DFT results

Formula; System; Method; Remark; NQCC C_Q for ¹⁷O [MHz]; Electric field gradient asymmetry parameter
amorphous InGaZnO4 of low density (4.75 g/cm³); "O atom (bonded to 2 In and 2 Zn; 2.64 Å from the defect) at an O vacancy holding one H (charge +1; as H on metal; the missing O was bonded to 3 In; nearest metals In at 1.9 Å, In at 2.1 Å, In at 2.1 Å, Zn at 3.2 Å and Zn at 3.4 Å)"; r2SCAN; "such values missed their lab check; a learned potential made the glass"; -1.23; 0.49